Calculated properties

r2SCAN gives FeRhGa2 (P4/mmm) an enthalpy of formation of -0.35 eV atom⁻¹.